At the r²SCAN level, Si4GeC3 (space group P-43m, #215) shows a ΔEf of 0.16 eV per atom.

According to PET-OMAD-S+D3(BJ) (machine-learned potential), Si2GeS6 (space group C2, #5) has a ΔEf of -0.58 eV per atom.

According to PBEsol+D3(BJ), Zn4Se2STe (space group Pmm2, #25) (remark: doubtful: it includes the strain energy of another functional's geometry) has a ΔEf of -0.57 eV per atom.

According to GGA-PBEsol, HfZrO4 (space group Pmmn, #59) has a ΔEf of -3.59 eV per atom.

According to PW91, L12 Ag3Au (space group Pm-3m, #221) has a ΔEf of -0.05 eV per atom.

At the DFT-LDA level, Sb4Se3Te3 (space group P2/m, #10) shows a ΔEf of -0.17 eV per atom.

According to PET-OMAD-S (machine-learned potential), Pt2GeSi (space group Pmc21, #26) has a ΔEf of -0.61 eV per atom.

According to PW91, defect chalcopyrite CdGa2S4 (space group I-4) (remark: doubtful: it includes the strain energy of another functional's geometry) has a ΔEf of -0.69 eV per atom.

At the GGA-PBE level, W2TeMoO12 (space group Pmmm, #47) (remark: doubtful: it includes the strain energy of another functional's geometry) shows a ΔEf of -1.67 eV per atom.

According to GGA-PBE, MnFePdNi2Pt3 (space group Amm2) has a ΔEf of -0.24 eV per atom.

According to PET-OMAD-S (machine-learned potential), ZrTiSe4 (space group P2/m, #10) (remark: doubtful: it includes the strain energy of another functional's geometry) has a ΔEf of -1.23 eV per atom.

At the PET-MAD-S 1.6 (machine-learned potential) level, Ta2VC3 (space group Immm) shows a ΔEf of -0.68 eV per atom.